We ran r2SCAN+rVV10 on a slab model of the orthorhombic Pca21 ZrO2 (111) surface (free-standing, 10 cation layers) (polar axis [001], positive face: F⁻ added, negative face: O → F, 1 each per 46 Å²) (remark: not checked against measurements) and found that its mean d(M–O_4c) at the P⁻ surface is 2.19 Å and its Bader charge averaged over O atoms bound to 4 cations on the face with negative polarization charge is -1.34 e.